crystal  system  method  remark  result
O adlayer on the Si-terminated C54 TiSi$_2$(111) surface  periodic surface cell of 1.36 square nanometres  optB88-vdW//rev-vdW-DF2  not checked against measurements  average formation energy per adsorbate with respect to O$_2$ gas, 0.7 adsorbates/nm² -3.60 eV
Rh(111) slab with an Al(CH$_3$) adsorbate layer  periodic surface cell of 1.01 square nanometres  rev-vdW-DF2  not checked against measurements  ΔE$_f$ per adsorbate at 9.9 nm^-2 vs. Al(s), CH$_4$(g), H$_2$(g), mean -1.14 eV; ΔE$_f$ per adsorbate at 11.9 nm^-2 vs. Al(s), CH$_4$(g), H$_2$(g), mean -0.60 eV
C5H5 adsorbed on Ru(10$\bar{1}$5)  periodic surface cell of 1.35 square nanometres  optB88-vdW//rev-vdW-DF2  not checked against measurements; lies above a mixture of thinner and denser layers in rev-vdW-DF2  ΔE$_f$ per adsorbate at 3.7 nm^-2 vs. CH$_4$(g) and H$_2$(g), mean 4.27 eV
adlayer of Cp on Si-terminated hexagonal MoSi2(10-11)  periodic surface cell of 1.78 square nanometres  r2SCAN+rVV10//rev-vdW-DF2  not checked against measurements; lies above a mixture of thinner and denser layers in rev-vdW-DF2  ΔE$_f$ per adsorbate at 1.1 nm^-2 vs. CH$_4$(g) and H$_2$(g), mean 6.11 eV